Simulation summary

HAlSeO5 [C2/c, #15] by DFT-PBEsol -> bulk modulus 76 GPa
Hf2Ta3 [C2/m, #12] by DFT-PBEsol -> bulk modulus 157 GPa
Sc3AuAl2 [P4/mmm] by PET-OMat-S (machine-learned potential) -> bulk modulus 81 GPa
Al4SbTe3 [I4/mmm, #139] by PET-MAD-S 1.6 (machine-learned potential) -> bulk modulus 65 GPa